DFT results

Mo8Pt3W (P2/m) was studied in hybrid DFT (HSE06), where its DOS near EF (about ±0.4 eV) equals 0.655 states/eV per atom.

A neutral Ge vacancy in SnIn2GeP4 (Fmm2) (32-atom cell) was studied in r²SCAN+D3(BJ)-ATM, where its DOS near EF (about ±0.4 eV) equals 0.130 states/eV per atom.